Computed values

Nb6Si5 in C2/c, #15, point defect v_Nb (q = 0) (5-fold site), 44-atom cell by PBEsol → density of electronic states g(E) within roughly 0.4 eV on either side of the Fermi level 0.530 states/eV per atom
Al3CuGa4La2 in C222, #21, point defect Si_Ga (site 2 of 3), 1 in 12 by LDA → density of electronic states g(E) within roughly 0.4 eV on either side of the Fermi level 0.317 states/eV per atom
FeMnSi2 in P4/mmm, #123, point defect Ru_Fe, 1 in 8 by vdW-DF-cx → density of electronic states g(E) within roughly 0.4 eV on either side of the Fermi level 0.715 states/eV per atom
In3Pd2Y3 in P31m, #157, point defect Y_In (q = 0), 24-atom cell by r2SCAN+rVV10+SOC → density of electronic states g(E) within roughly 0.4 eV on either side of the Fermi level 0.542 states/eV per atom
Mo3Ta2 in P4/mmm, #123, point defect Nb_Mo (site 2 of 4), 8.33% Nb by LDA → density of electronic states g(E) within roughly 0.4 eV on either side of the Fermi level 0.684 states/eV per atom
Hf4CuZn in P4/mmm by r2SCAN → density of electronic states g(E) within roughly 0.4 eV on either side of the Fermi level 0.600 states/eV per atom
Ta3Mo5C4N4 in Cm, P substituting for C (site 3 of 3), 1 in 8 by r2SCAN+SOC → density of electronic states g(E) within roughly 0.4 eV on either side of the Fermi level 0.329 states/eV per atom
NbS2Se2Sn in P-3m1, #164, point defect S_i (q = 0), 24-atom cell by MS1 → density of electronic states g(E) within roughly 0.4 eV on either side of the Fermi level 0.230 states/eV per atom
GaIr2Ni in Fm-3m, #225, point defect Mn_Ir, 1 in 16 by r2SCAN+rVV10 → density of electronic states g(E) within roughly 0.4 eV on either side of the Fermi level 0.512 states/eV per atom, spin polarisation near the Fermi level -34.02 %, net magnetic moment of the simulation cell (spin only) 17.34 Bohr magnetons, highest spin moment of any atom 3.670 Bohr magnetons
Ca3PSb2 in P63, #173 by r2SCAN+D4 → density of electronic states g(E) within roughly 0.4 eV on either side of the Fermi level 0.097 states/eV per atom, E_mix (ref. CaP and CaSb, both P-62m) 49.73 meV atom⁻¹
Ba3FeN3 in P63/m by PBEsol → density of electronic states g(E) within roughly 0.4 eV on either side of the Fermi level 0.344 states/eV per atom, highest spin moment of any atom 1.341 Bohr magnetons
Ga2Sc5Sn in Fmmm, #69, point defect v_Sn (q = 0), 32-atom cell by HSE06 → density of electronic states g(E) within roughly 0.4 eV on either side of the Fermi level 0.688 states/eV per atom
Ga2SnY5 in Fmmm, #69 by r2SCAN+SOC → density of electronic states g(E) within roughly 0.4 eV on either side of the Fermi level 0.887 states/eV per atom
ScAgGa in P31m by BEEF-vdW → density of electronic states g(E) within roughly 0.4 eV on either side of the Fermi level 0.635 states/eV per atom
BaHg2 in Imma, Au substituting for Hg, 1 in 16 by PBEsol → density of electronic states g(E) within roughly 0.4 eV on either side of the Fermi level 0.689 states/eV per atom
CuGaPd6 in P4/mmm, #123, point defect C_i (q = 0), 32-atom cell by MS-PBEl → density of electronic states g(E) within roughly 0.4 eV on either side of the Fermi level 0.824 states/eV per atom
Ag2LaO2Y in Imma, #74 by r2SCAN → density of electronic states g(E) within roughly 0.4 eV on either side of the Fermi level 0.205 states/eV per atom, E_mix (ref. LaAgO and YAgO, both P4/nmm) 5.669 meV atom⁻¹
Au2CoSc3 in P4/mmm, #123, point defect Zn_Au, 25% Zn by HSE06 → density of electronic states g(E) within roughly 0.4 eV on either side of the Fermi level 0.431 states/eV per atom, spin polarisation near the Fermi level 15.42 %, highest spin moment of any atom 1.624 Bohr magnetons
Fe3C-type Pt3Si by WC → density of electronic states g(E) within roughly 0.4 eV on either side of the Fermi level 0.321 states/eV per atom
MoNb14Rh in P4/mmm, #123, point defect Ta_Nb (site 1 of 5), 1 in 28 by r2SCAN+SOC → density of electronic states g(E) within roughly 0.4 eV on either side of the Fermi level 1.017 states/eV per atom
Ca2In3MgZn8 in P-4m2, #115 by PBEsol (remark: doubtful) → density of electronic states g(E) within roughly 0.4 eV on either side of the Fermi level 0.382 states/eV per atom
CuAl2-type iron digermanide, point defect Re_Ge, 1 in 16 by r2SCAN → density of electronic states g(E) within roughly 0.4 eV on either side of the Fermi level 0.430 states/eV per atom, spin polarisation near the Fermi level -1.76 %, net magnetic moment of the simulation cell (spin only) 14.62 Bohr magnetons, highest spin moment of any atom 2.044 Bohr magnetons
Al2AsN in Pmn21, #31 by AM05 → density of electronic states g(E) within roughly 0.4 eV on either side of the Fermi level 0.107 states/eV per atom
NiAs-type aluminum arsenide in P63/mmc, #194, point defect Na_Al, 6.25% Na by WC → density of electronic states g(E) within roughly 0.4 eV on either side of the Fermi level 0.338 states/eV per atom
ordered Mg0.5Zn0.5Ga3 in P4/mmm, #123, point defect H_i (q = 0), 32-atom cell by HSEsol → density of electronic states g(E) within roughly 0.4 eV on either side of the Fermi level 0.306 states/eV per atom
CN3Ti4 in P2/c, #13 by optB88-vdW → density of electronic states g(E) within roughly 0.4 eV on either side of the Fermi level 0.358 states/eV per atom
Co4Ga3Ge in P4/mmm, #123, point defect Fe_Co (8-fold site), 1 in 16 by r2SCAN → density of electronic states g(E) within roughly 0.4 eV on either side of the Fermi level 0.478 states/eV per atom, net magnetic moment of the simulation cell (spin only) 10.63 Bohr magnetons, highest spin moment of any atom 1.980 Bohr magnetons
CaFeRuSi2 in I-4m2, #119 by r2SCAN+rVV10 → density of electronic states g(E) within roughly 0.4 eV on either side of the Fermi level 0.681 states/eV per atom
Cs2AgPbCl6 in I4/mmm, neutral Cs vacancy, 40-atom cell by HSE06 → density of electronic states g(E) within roughly 0.4 eV on either side of the Fermi level 0.122 states/eV per atom
Hf2SeZr in Cmcm, #63 by LDA → density of electronic states g(E) within roughly 0.4 eV on either side of the Fermi level 0.648 states/eV per atom
LaRh2Ti2 in I4/mmm, #139, point defect Ti_La (q = 0), 25-atom cell by r2SCAN+SOC (remark: doubtful: a missing or small moment may come from starting with too little spin, or none) → density of electronic states g(E) within roughly 0.4 eV on either side of the Fermi level 0.949 states/eV per atom
N4W3Zr3 in C2, #5, point defect Zr_W (q = 0) (site 2 of 2), 30-atom cell by v2-sregTM → density of electronic states g(E) within roughly 0.4 eV on either side of the Fermi level 0.396 states/eV per atom